Calculated properties

crystal; space group; case; functional; remark; electron affinity [eV]
KTlCl4; I41/a; (001) surface, 15.1 Å film; GGA-PBEsol; -; 5.24
Hf2Ti2SnS10; C2/m; 2D sheet, 1L; HSE12s; -; 5.47
KAuCl2(11-20) surface; P63/mmc; 12.4 Å thick film; WC; -; 2.02
In4Se3S; P2/m; 2D sheet, 1L; LDA; doubtful; 4.80
Ga2SnTe; I-42d; (110) surface, 10.9 Å film; GGA-PBEsol; -; 4.01
RbCo3O6; -; film with its surfaces parallel to the (010) planes, approximately 13 Å thick, indexed in the ordered unit cell, with Rh on the outermost Co sites; HSE12; -; 3.55
CuSe2Cl; P21/c; 2D sheet, 5-layer; r2SCAN+D3(BJ)-ATM; -; 4.95
LaYS3(001) surface; P21/m; 15.6 Å thick film; GGA-PBEsol; -; 4.68
Si2CGe(100) surface; Fmm2; 5.2 Å thick film; HSE; -; 4.49
LiZnCl3; C2/m; 2D sheet, 2-layer; vdW-DF-cx; -; 3.36
SrCdAsI; R-3m; 2D sheet, 1L; HSE06+D3; -; 4.47
SrPbSe2(110) surface; P4/mmm; 9.2 Å thick film; BLYP; -; 2.81